We ran GGA-PBE on VWO4 (space group No. 51) and found that its unit-cell parameter a is 5.808 angstrom, its cell length b is 3.942 angstrom, its lattice parameter c is 9.157 angstrom, its mass density is 4.732 g cm⁻³, its avg. NN distance r_NN is 1.871 angstrom and its min. W–1NN distance is 1.883 angstrom.